* monoclinic ZrO2 (P21/c), Os on Zr's site, net spin 1 μB at charge -3 and 0 μB at charge -4, in a metastable form at charge -3: DFT (r2SCAN) (remark: one charge is never the lowest (negative U); such barriers missed their lab check, and real ones can be far lower) classical activation energy for electron capture at charge -3, from the CC diagram 0.00 eV, Marcus barrier height for electron trapping at the defect with charge -3 0.00 eV
* extra lithium atom in phosphosilicate glass with a 1:8 P-to-Si ratio, charge state +1, E_F at midgap, averaged over the lowest-energy site of each cell: r²SCAN+rVV10 on r²SCAN geometries (remark: not checked against measurements; the glass is a bond-switching model) solution energy relative to bulk Li -2.11 eV, solution energy relative to a free lithium atom -3.73 eV
* Ge2 Zr1 (Cmcm), crystal structure from r2SCAN, cell edges c, a, b in order of increasing length: hybrid DFT (HSE06) (ρ₀λ)_a, constant mean free path 20.9 ×10⁻¹⁶ Ω m², ρλ along the b axis at constant λ 59.0 ×10⁻¹⁶ Ω m², c-axis ρ₀λ figure of merit in the constant-mean-free-path approximation 18.7 ×10⁻¹⁶ Ω m², resistivity-mean free path product ρλ in the constant-λ approximation (from the orientationally averaged conductivity) 25.4 ×10⁻¹⁶ Ω m²
* S–Br pair (neutral atoms, isolated), lowest electronic state found, relative to the separated-atom limit: scalar-relativistic MP2 (remark: not checked against measurements) interaction energy at a separation of 0.4 Å 2049.2 eV, interaction energy at a separation of 0.45 Å 1519.2 eV, interaction energy at a separation of 0.5 Å 1127.5 eV, interaction energy at a separation of 0.6 Å 624.9 eV, interaction energy at a separation of 0.7 Å 373.9 eV, interaction energy at a separation of 0.8 Å 239.8 eV